Computed values

| Crystal | Case | Method | Remark | Result |
|---|---|---|---|---|
| (101) face of alpha-cristobalite SiO<sub>2</sub> carrying 4.9 hydroxyls per square nanometre as single silanols | surface O atom (bonded to H and Si, and to W of the adsorbate; donating an H bond to O; 0.1 Å below the adsorbate-free surface's top heavy atom) beside the adsorbed product of the step O-WCl4* + H2O → O-WCl3(OH)* + HCl (earlier: WCl5 binds at O-H and loses Cl as HCl), adsorbate coverage of 0.61 per nm² | PBEsol ΔSCF on r2SCAN+rVV10 geometries | its lab check passed, but had no case like this; the product may have lower forms | core-level O 1s binding energy (from the vacuum level of the adsorbate-free surface, calibrated to one measured line) 539.14 eV; core-level O 1s binding-energy shift (relative to the substrate's own line) 1.20 eV |
| clean surface of InGaZnO<sub>4</sub> in the amorphous phase | surface O atom (bonded to Ga, Zn and In, and to In of the adsorbate; 1.8 Å below the adsorbate-free surface's top heavy atom) beside intact adsorbed InCl3, adsorbate coverage of 0.86 per nm² | PBEsol ΔSCF on r2SCAN+rVV10 geometries | its lab check passed, but had no case like this; one small patch, and a learned potential made the glass | core-level O 1s binding energy (from the vacuum level of the adsorbate-free surface, calibrated to one measured line) 536.55 eV; core-level O 1s binding-energy shift (relative to the substrate's own line) 0.46 eV |
| clean α-Al<sub>2</sub>O<sub>3</sub>(0001) | surface O atom (bonded to 3 Al, and to Mo of the adsorbate; level with the adsorbate-free surface's top heavy atom; one of 2 alike) beside reacted MoF6 (split into F4Mo (on Al and O) and 2 × F (on Al)), adsorbate coverage of 0.73 per nm² | r2SCAN ΔSCF on r2SCAN+rVV10 geometries | its lab check passed, but had no case like this; other products may be lower | core-level O 1s binding energy (from the vacuum level of the adsorbate-free surface, calibrated to one measured line) 536.33 eV; core-level O 1s binding-energy shift (relative to the substrate's own line) 0.99 eV; initial-state part of the O 1s shift (relative to the substrate's own line) 1.43 eV; final-state (screening) part of the O 1s shift (relative to the substrate's own line) -0.44 eV |
| hydroxylated monoclinic HfO2(-111), with 2.3 terminal OH and 2.3 bridging OH per nm² | surface O atom (bonded to 3 Hf, and to Al of the adsorbate; 1.1 Å below the adsorbate-free surface's top heavy atom) beside intact adsorbed AlCl3, coverage 0.76 per nm² | r2SCAN ΔSCF on r2SCAN+rVV10 geometries | its lab check passed, but had no case like this | core-level O 1s binding energy (from the vacuum level of the adsorbate-free surface, calibrated to one measured line) 535.32 eV; core-level O 1s binding-energy shift (relative to the substrate's own line) 0.12 eV; initial-state part of the O 1s shift (relative to the substrate's own line) -0.12 eV; final-state (screening) part of the O 1s shift (relative to the substrate's own line) 0.24 eV |
| gaseous tetracarbonylnickel (Ni(CO)4) | O atom (bonded to C; one of 4 alike), free gas-phase molecule | RPBE ΔSCF on r2SCAN+rVV10 geometries | its lab check passed, but lacked some of these elements | core-level O 1s binding energy (from the vacuum level, calibrated to one measured line) 540.08 eV; core-level O 1s binding-energy shift (relative to O bonded to 2 H in gaseous H2O) 0.18 eV |
| Mo(110), with half a layer of O in threefold hollows (2×1) | surface O atom (bonded to 3 Mo, and to Mo of the adsorbate; 0.1 Å above the adsorbate-free surface's top heavy atom) beside reacted Mo(CO)6 (split into C5MoO5 (on Mo and O) and CO (on Mo)), coverage 0.89 per nm² | r2SCAN ΔSCF on r2SCAN+rVV10 geometries | its lab check passed, but had no case like this; other products may be lower | core-level O 1s binding energy (from the Fermi level, calibrated to one measured line) 530.77 eV |
| clean Cu(111) | O atom (in ClMoO2; bonded to Mo, and to Cu of the surface; one of 2 alike) of the adsorbed product of the step MoO2Cl2 → MoO2Cl* + Cl*, adsorbate coverage of 1.14 per nm² | PBEsol ΔSCF on r2SCAN+rVV10 geometries | its lab check passed, but had no case like this; the product may have lower forms | core-level O 1s binding energy (from the Fermi level, calibrated to one measured line) 530.25 eV |
| adsorbate-free CoSi<sub>2</sub>(111) cut to expose an intact Si-Co-Si sandwich layer | O atom (in C2F3O; bonded to C, and to Si of the surface) of reacted CF3COOH (split into OH (on Co and Si) and C2F3O (on Co and Si)), adsorbate coverage of 0.91 per nm² | PBEsol ΔSCF on r2SCAN+rVV10 geometries | its lab check passed, but had no case like this; other products may be lower | core-level O 1s binding energy (from the Fermi level, calibrated to one measured line) 531.89 eV |
| Ir(111) with a quarter monolayer of O adsorbed at fcc hollows in a (2×2) pattern | surface O atom (bonded to Ir, and to C of the adsorbate; 0.8 Å above the adsorbate-free surface's top heavy atom) beside intact adsorbed CoCp(CO)2, adsorbate coverage of 0.98 per nm² | PBEsol ΔSCF on r2SCAN+rVV10 geometries | its lab check passed, but had no case like this; partly dissociated, with a bond stretched by over 18%; at best metastable, as a reacted form is lower; a bond of the surface opens | core-level O 1s binding energy (from the Fermi level, calibrated to one measured line) 530.48 eV |
| clean RuAl(110) | O atom (bonded to S) of intact adsorbed SO2, adsorbate coverage of 1.00 per nm² | RPBE ΔSCF on r2SCAN+rVV10 geometries | its lab check passed, but had no case like this | core-level O 1s binding energy (from the Fermi level, calibrated to one measured line) 529.94 eV |
| OH-terminated m-ZrO<sub>2</sub>(-111) (4.5 bridging OH nm⁻²) | surface O atom (bonded to 2 H and Zr; donating an H bond to S; 0.4 Å above the adsorbate-free surface's top heavy atom) beside reacted PhSH (split into C6H5S (on Zr) and H (on O)), adsorbate coverage of 0.75 per nm² | r2SCAN ΔSCF on r2SCAN+rVV10 geometries | its lab check passed, but had no case like this; other products may be lower | core-level O 1s binding energy (from the vacuum level of the adsorbate-free surface, calibrated to one measured line) 537.90 eV; core-level O 1s binding-energy shift (relative to the substrate's own line) 3.24 eV; initial-state part of the O 1s shift (relative to the substrate's own line) 1.68 eV; final-state (screening) part of the O 1s shift (relative to the substrate's own line) 1.56 eV |
| clean Ru(0001) | O atom (bonded to C and Si) of intact adsorbed Si(OEt)4, adsorbate coverage of 0.99 per nm² | r2SCAN ΔSCF on r2SCAN+rVV10 geometries | its lab check passed, but had no case like this; the hole is probably overscreened in this small cell; a charge-transfer final state, so the main line may lie higher | core-level O 1s binding energy (from the Fermi level, calibrated to one measured line) 533.74 eV |